Calculated properties

| Compound | Space group | System | Method | Remark | Result |
|---|---|---|---|---|---|
| rutile TiO$_{2}$ | - | substitutional Tc on the Ti site, charge -2, spin 3/2, about Cs symmetry, nucleus: O with 2 Ti at 1.86 to 1.95 Å and 1 Tc at 2.06 Å, 2.06 Å from the atom with the most spin, mean of 2 alike | DD-PBE0 on HSE06 geometries | this charge is never the stable one | isotropic part of the ¹⁷O hyperfine tensor -0.97 MHz; anisotropic ¹⁷O hyperfine coupling constant b (A∥ = a + 2b) -1.69 MHz; C$_{Q}$(¹⁷O) -2.58 MHz; net spin within the atom's Voronoi cell 0.039 electrons |
| elementary step O$_{3}$* → O$_{2}$* + O* on CO-covered Ir(111) with 7.8 preadsorbed CO per nm² | - | slab cell with a surface area of 1.03 nm² | optB88-vdW//rev-vdW-DF2 | not checked against measurements; the layer rearranges into a higher form than its reference, and a lower one may exist; an adsorbed state may be short-lived; it may split as it lands | ΔE$_{rxn}$ (species adsorbed separately) -2.03 eV |
| amorphous SiO$_{2}$ bearing 2.1 trimethylsiloxy groups and 2.1 OH groups per nm² | - | etch step (*O)3Si(OH) + HF(g) + H2O(g) → (*O)2SiF(OH) + *OH + H2O(g) (HF breaking the Si-O back bond, with H2O as the proton's relay), Si center with Si-O distances of 1.60, 1.61, 1.62 and 1.65 Å before reaction, 1.61 Å bond cleaved, 1.45 nm² simulation cell | HSE06-D3(BJ)//r2SCAN+rVV10 | r2SCAN+rVV10 missed its lab check on barriers; a better way to the gas may need less; a higher saddle may lie on the way; a lower path may exist; one patch of a glass that a learned potential made; one site of one small amorphous model | effective activation energy E$_{a}$,eff (largest rise from any state to any subsequent state, desorption included) 1.97 eV |
| the gas-phase ligand exchange TiH2Cl2 + BH3 → TiH3Cl + BH2Cl | - | - | PBE0-D3(BJ)//ωB97X-D3(BJ) | not checked against measurements | heat of reaction ΔH at 298 K 107.1 kJ/mol |
| the aqueous cleavage of the Si-N bond of SiCl(OH)2-NHSiH3 (a cluster model of nitride with leftover Cl) by two HF | - | 3 further explicit waters, etchant at 1 mol/L, its parts already together, associative path | ωB97M-V/SMD//B3LYP-D4 | this method missed its lab check | ΔG(separated reactants → reactant complex) at 25 °C 26.6 kJ/mol; free energy of TS1 with respect to the isolated reactants at 25 °C (Si–F formation with 2 H transfers) 48.2 kJ/mol; G$_{rel}$ of the 1st intermediate (adduct, T = 25 °C, referenced to separated reactants) 11.5 kJ/mol; free energy of the hydrogen-transfer transition state TS2 with respect to the isolated reactants at 25 °C 15.9 kJ/mol; free energy of intermediate 2 (an adduct) with respect to the isolated reactants at 25 °C -18.8 kJ/mol; ΔG‡ for Si-N bond cleavage via TS3 measured from the separated reactants at 25 °C 1.3 kJ/mol |
| zinc blende GaP | - | Ga interstitial, M$_{tot}$ = 1 μ_B at q = 0, M$_{tot}$ = 0 μ_B at q = -1 | DFT-HSE06 | one charge is never the lowest (negative U); such values missed their lab check | 0 K emission peak width (FWHM) for capture of a CBM electron by the 0 charge state 0.16 eV; emission bandwidth at 0 K for hole capture by a center of charge -1 0.10 eV |
| 4H-SiC | #186 | substitutional Ca on the Si site, 4H polytype, charge +1, spin 3/2, on the quasi-cubic site of Si, about Cs symmetry, nucleus: C with 3 Si at 1.83 to 1.85 Å and 1 Ca at 2.24 Å, 3.65 Å from the atom with the most spin, mean of 2 alike | DFT-HSE06 | a state with opposed spins is lower; the ground state is unsure | ¹³C hyperfine tensor eigenvalue with the smallest absolute value -0.70 MHz; intermediate-magnitude principal value of the ¹³C hyperfine tensor -0.74 MHz; ¹³C hyperfine principal value A$_{zz}$ (largest in magnitude) 40.9 MHz; core spin-polarisation contribution to the ¹³C Fermi contact term -16.0 MHz |
| Al vacancy near the SiO$_{2}$/Al$_{0.25}$Ga$_{0.75}$N interface, polar faces of Al$_{0.25}$Ga$_{0.75}$N | - | 0.6 Å into the Al0.25Ga0.75N from interface 1, the metal face, (0001), of Al0.25Ga0.75N against SiO2, at a site bonded to 3 N + 1 O | DFT-HSE06 | one site in one model; this method missed its lab check | vertical CTL from q = -2 to q = -3 with respect to the Al$_{0.25}$Ga$_{0.75}$N VBM 3.65 eV; structural relaxation energy after vertical charging, q = -2 to q = -3 0.83 eV; vertical CTL from q = -3 to q = -2 with respect to the Al$_{0.25}$Ga$_{0.75}$N VBM 2.11 eV; structural relaxation energy after vertical charging, q = -3 to q = -2 0.70 eV; mass-weighted displacement ΔQ between charge states -2 and -3 1.7 amu^½ Å |
| LiF(100) surface | - | reaction Li* + F* + NH3(g) → Li vacancy + Li(NH2)(g) + HF(g) at a top Li atom (originally bonded to 5 F), 1.18 nm² slab cell | RPBE//r2SCAN+rVV10 | r2SCAN+rVV10 missed its lab check on which materials etch | overall reaction energy per removed atom 4.87 eV |
| bixbyite In$_{2}$O$_{3}$ | #206 | complex formed by an O monovacancy and substitutional N on the O site, spin magnetic moments of 1 and 0 μB in charge states +2 and +1, respectively, metastable in charge state +1 | DFT-r2SCAN | one charge is never the lowest (negative U); the host also self-traps holes; such energies were too low in their lab check | vertical excitation energy from the VBM to the defect level, initial charge state +2 1.41 eV |
| reaction SiCl* + H* → HCl* + Si* on Si-terminated tetragonal WSi2(112) precovered with 14.5 O per nm² | - | slab cell with a surface area of 1.24 nm² | harmonic transition-state theory on r2SCAN+rVV10//rev-vdW-DF2 | the same calculation in rev-vdW-DF2 missed its lab check on clean surfaces' barriers; the surface itself rearranges; the layer rearranges into a higher form than its reference, and a lower one may exist; the layer rearranges into a lower form than its reference; the layer has a lower arrangement that the search missed; the barrier may be too high, as the path starts above the reactants' lowest state; may include a further rebuilding of the surface; may be too fast, as any rise to the separated fragments isn't counted | log10(k$_{f}$/s⁻¹) at 200 °C, per site at unit coverages -18.9; log10(k$_{f}$/s⁻¹) at 300 °C, per site at unit coverages -13.3; log10(k$_{f}$/s⁻¹) at 400 °C, per site at unit coverages -9.4 |
| bare Pd(111) | - | reaction N2H4 → NHNH2* + H* (dissociative adsorption), 1.05 nm² cell | r2SCAN+rVV10 | not checked against measurements; r2SCAN+rVV10's magnetism here may be an artefact | adsorption energy of the reactant before it reacts (negative values mean binding) -1.32 eV; energy of reaction, from isolated reactants to product -1.31 eV |
| bare SnO$_{2}$(110) in the rutile structure | - | ordered monolayer of the carboxylic acid C13H26O2 (R-COOH → RCOO* + H*, R = dodecyl, H* on a surface anion), 3.11 molecules/nm², 2 per cell | BEEF-vdW on rev-vdW-DF2 geometries | not checked against measurements; sensitive to the slab's thickness | average reaction energy per adsorbate (uncoated surface and gas as reference, negative = favourable) -2.72 eV |
| Mo | Im-3m | randomly placed Re atoms on Mo sites, 6.0 per 100 lattice sites | LDA on PBEsol geometries | - | electronic density of states at the Fermi energy, N(E$_{F}$) 0.67 states/(eV atom) |
| In-Zn-O in the amorphous phase (In:Zn at. ratio 1:2) | - | O atom (bonded to 2 In and 2 Zn; 2.90 Å from the defect) at an O vacancy holding two H (charge +2; as one H on metal and a hydroxyl; the missing O was bonded to 1 In and 3 Zn; nearest metals Zn at 1.9 Å, Zn at 2.0 Å, In at 2.2 Å, Zn at 2.2 Å and Zn at 2.8 Å) | LAK on r2SCAN geometries | such values missed their lab check; a learned potential made the glass; the sign means little, as η is near 1 | ¹⁷O NMR quadrupolar coupling parameter C_Q -2.29 MHz |
| Ga-Zn-O in the amorphous phase (Ga:Zn at. ratio 1:2) | - | Ga atom (bonded to 4 O; 3.52 Å from the defect) at an O vacancy (charge +2; the missing O was bonded to 1 Ga and 3 Zn; nearest metals Zn at 2.3 Å, Zn at 2.4 Å, Zn at 2.7 Å, Ga at 3.0 Å and Ga at 3.5 Å) | DFT-r2SCAN | such values missed their lab check; a learned potential made the glass | ⁷¹Ga quadrupolar coupling constant C_Q 18.2 MHz; quadrupolar asymmetry parameter η$_{Q}$ 0.26 |
| hydroxylated monoclinic ZrO$_{2}$ ($\bar{1}$11) facet with 4.5 μ-OH groups per nm² | - | C atom (bonded to 3 H and C; C-C 1.53 Å) of intact adsorbed AlEt3, coverage = 0.75/nm2 | PBEsol ΔSCF on r2SCAN+rVV10 geometries | its lab check passed, but had no case like this; a bond of the surface opens | C 1s core-level binding energy (CLBE, from the surface's pre-adsorption vacuum level, aligned to one measured peak) 289.26 eV |
| bare α-Al2O3(0001) | - | reaction Zr(NEtMe)4 → Zr(NEtMe)3* + NEtMe* (dissociative adsorption), A$_{cell}$ = 1.37 nm² | RPBE//r2SCAN+rVV10 | r2SCAN+rVV10 missed its lab check on barriers | barrier height ΔE‡ referenced to the adsorbed reactant state 0.59 eV; barrier height measured from the separated reactants -1.97 eV; activation barrier for the reverse reaction 0.15 eV |
| a single Mn adatom at a close-packed step of V(110) | - | - | DFT-PBEsol | the same calculation in r2SCAN+rVV10 missed its lab check on barriers; a lower route may have been missed; the program warned about an electronic state; functionals disagree on its spin | E$_{a}$ for step descent by hopping (initial state at the upper step edge) 1.221 eV |
| C | #227 | complex formed by substitutional Be and substitutional As, charge 0, spin 1/2, about C3v symmetry, nucleus: C with 4 C at 1.53 to 1.54 Å, 4.91 Å from the atom with the most spin, mean of 3 alike | DD-PBE0 on HSE06 geometries | - | isotropic ¹³C hyperfine coupling constant 13.7 MHz; ¹³C anisotropic hyperfine parameter b (A∥ = a + 2b) 2.19 MHz; net spin within the atom's Voronoi cell 0.016 electrons |
| atomic P on the N-terminated ε-TaN(10-11) surface | - | 1.2 phosphorus atoms per square nanometre, energetically most favourable site | rev-vdW-DF2 | - | vertical position of P above the clean surface's outermost atoms 0.95 Å; P–Ta nearest-neighbour distance 2.50 Å; P–N nearest-neighbour distance 2.88 Å; net Bader charge of P -0.94 e |
| gaseous SiEtF3 | - | name: ethyltrifluorosilane | G0W0@ωB97X-D3(BJ)//ωB97X-D3(BJ) | - | BE of occupied level 7 (levels counted from the highest, degeneracies grouped) 16.0 eV; BE of occupied level 8 (levels counted from the highest, degeneracies grouped) 16.5 eV; BE of occupied level 9 (levels counted from the highest, degeneracies grouped) 16.6 eV; BE of occupied level 10 (levels counted from the highest, degeneracies grouped) 16.7 eV; BE of occupied level 11 (levels counted from the highest, degeneracies grouped) 17.4 eV; BE of occupied level 12 (levels counted from the highest, degeneracies grouped) 18.2 eV |
| gas-phase reaction BH2N(C(CH3)(NCH3))(CH3) → CH3NC(CH3)NCH2 + BH3 | - | - | transition-state theory on PBE0-D3(BJ) with Lindemann falloff | the same calculation in ωB97M-V missed its lab check on main-group rates; the saddle lies below the separated products | upper bound on the rate constant as log10(k/s⁻¹), 300 °C, 100 Pa N$_{2}$ -8.2 |
| gas-phase reaction MoCp2 + Si(OH)(OSiH3)3 → MoH(OSi(OSiH3)3)Cp2 | - | second reactant: a molecular model of a lone silanol; surface modeled: silica | ωB97X-D3(BJ) | - | Δ‡S at 298 K and 1 bar (triplet path, vs. separated reactants) -211.7 J/(mol K); ZPE correction to ΔH‡ (triplet surface, relative to separated reactants) -0.9 kJ/mol |